DFT results

LiVSeS2 (Cm, #8) by HSE06 => lattice constant a 12.62 Å, lattice constant b 3.731 Å, lattice constant c 5.667 Å, density 2.814 g/cm³, mean distance to the nearest neighbour 2.201 Å, mean distance from Se to its nearest neighbour 2.165 Å